At the r2SCAN+rVV10 level, a self-supporting (011)-cut sheet of orthorhombic HfO2 (polar space group Pmn2_1, No. 31) made up of 5 layers of cations (hkl with respect to a = 3.4 Å, b = 5.1 Å, c = 3.8 Å, both surfaces with 1 adsorbed HF per 43 Å² supercell, surfaces named by the as-cut polarization direction) (remark: not checked against measurements; the film left that phase as it relaxed, and what it became depends on the search; sensitive to the arrangement of H) shows a vacuum level of the positively polarized surface relative to the negatively polarized surface of -0.13 eV.
According to rev-vdW-DF2, the band of the wag of CH2 bonded to C and N (the higher in wavenumber of 2 such; one mode per cell) at the reacting site after the step O-H* + SiMe3(NEt2) → O-SiMe2(NEt2)* + CH4 on (101)-oriented alpha-cristobalite SiO2 with 4.9 Q3 Si-OH surface sites per nm² (1.6 nm² supercell) (remark: such values missed their lab check in r2SCAN+rVV10; the product may have lower forms) has a wave number (harmonic) of 1372 cm^-1.